DFT results

compound; space group; method; result
ZnTi(BO3)2; P21/c; hybrid DFT (HSE06); calculated E_g 4.39 eV
CdInNpCl6; P-31c; r2SCAN+U; J_s 0.16 T